First-principles data

ScInN2 (#166)
functional: PET-OMAD-S (machine-learned potential)
volume: 11.8 Å³/atom